Compound  Space group  System  Functional  Remark  Result  observed
hafnium(IV) oxide  P42/nmc, #137  -1.2% biaxial strain in the (100) plane  PET-MAD-S 1.6+D3(BJ) (machine-learned potential)  -  total energy per atom referenced to zero strain 3.109 meV atom⁻¹; average in-plane stress (tensile positive) -3.968 GPa  -
Cs2SrCaCl6  Fm-3m, #225  -  r²SCAN  -  ΔH_f -2.61 eV per atom  -
Au3TaTe4  P-43m, #215  -  r²SCAN  -  hole effective mass (harmonic mean over directions) 0.307 m0; G_VRH 16.82 GPa; Young's modulus (Voigt–Reuss–Hill average) 42.45 GPa; elastic stiffness coefficient c11 52.97 GPa; elastic stiffness coefficient c12 18.07 GPa  -
wurtzite aluminium nitride  P63mc, #186  +1% uniaxial strain along [0001]  HSE06  -  calculated minimum vertical band gap 5.616 eV  unstrained AlN (wurtzite, P63mc): band gap 6.0 eV (300 K)
BaCa2Al  P4/mmm, #123  -  HISS+SOC  -  calculated VBM–CBM gap 0.00 eV  -
Ti2Pt2S6TeSe  Cm, #8  on the lattice of Sn2Pt2S6TeSe  rVV10  doubtful: the gap is so narrow that the bands may be crossed or inverted  calculated minimum vertical band gap 0.193 eV  -
TiMn2Ga  Fm-3m, #225  +1.2% biaxial strain in the (001) plane  MACE-MPA-0 (machine-learned potential)  -  volume per atom 13.8 Å³ per atom  -
Ag2ZrF6  P-31m, #162  -  SevenNet-l3i5 (machine-learned potential)  without LO-TO splitting  highest phonon wavenumber at q = 0 (without LO–TO splitting) 561 cm-1  -